First-principles data

Pt2Co3Ni3 [C2/m, #12] / optB86b-vdW (remark: doubtful: it includes the strain energy of another functional's geometry) / enthalpy of mixing ΔH_mix from the Cmmm end members PtNi3 and PtCo3: 1.29 meV/atom